Task: estimate the HSE06 hybrid DFT result for the (01-18) surface of rhombohedral ordered Mg₀.₇₅Zn₀.₂₅O (No. 166) (outermost layer Mg₃ZnO₄, subsurface Mg₃ZnO₄, from the bulk band edges).
Answer: E_vac − E_VBM 6.0 eV

Q: What does r2SCAN meta-GGA give for the (001) surface of Ba3CaSb2O9 (C2/c) (ending in half a plane of Ca over O, from the bulk band edges)?
A: The E_vac − E_VBM is 4.3 eV.

Q: What does HSE06 hybrid DFT give for the (010) surface of C4H3KN2O4 (C2/c) (ending in O over H, from the bulk band edges)?
A: The E_vac − E_VBM is 6.4 eV.

Q: What does r2SCAN meta-GGA give for the (101) surface of tetragonal SrRh₂F₁₁ (No. 140) (outermost layer F, subsurface F and F, from the bulk band edges)?
A: The E_vac − E_VBM is 8.1 eV.

Task: estimate the r²SCAN+U result for the (100) surface of ErMn2O5 (Pbam) (ending in O over O and Er, from the bulk band edges) (remark: 4f levels left out).
Answer: E_vac − E_VBM 5.9 eV

Task: estimate the HSE06 hybrid DFT result for the (001) surface of tetragonal CsAgO (No. 139) (outermost layer CsAgO, subsurface CsAgO, from the bulk band edges).
Answer: E_vac − E_VBM 4.5 eV

Task: estimate the HSE06 hybrid DFT result for the (101) surface of monoclinic Sr₂Bi₂O₅ (No. 11) (outermost layer Bi, subsurface O (out of SrO), 2 O, Bi, Sr (out of SrO), Sr and 2 O, from the bulk band edges).
Answer: E_vac − E_VBM 6.1 eV

Task: estimate the r2SCAN meta-GGA result for the (010) surface of SrTaF7 (P21/m) (ending in F over F and SrTaF3, from the bulk band edges).
Answer: E_vac − E_VBM 9.9 eV

Task: estimate the HSE06 hybrid DFT result for the (010) surface of monoclinic Sr₂NiUO₆ (No. 14) (outermost layer half a layer of O, subsurface half a layer of O and Sr, from the bulk band edges).
Answer: E_vac − E_VBM 6.7 eV

Task: estimate the r2SCAN meta-GGA result for the (10-11) surface of trigonal Ag₂GaAlO₄ (No. 164) (outermost layer half a layer of Ga, subsurface O, from the bulk band edges).
Answer: E_vac − E_VBM 5.1 eV

Task: estimate the r2SCAN meta-GGA result for the (110) surface of orthorhombic Ba₂PtO₃ (No. 71) (outermost layer half a layer of O, subsurface Ba₂PtO₂, from the bulk band edges).
Answer: E_vac − E_VBM 3.6 eV

Task: estimate the HSE06 hybrid DFT result for the (11-1) surface of Rb4P2S6·6H2O (P21/c) (ending in 4 H (out of RbS2H4) over O, O (out of RbO), Rb, Rb (out of RbO), RbS2 (out of RbS2H4) and H, from the bulk band edges).
Answer: E_vac − E_VBM 4.8 eV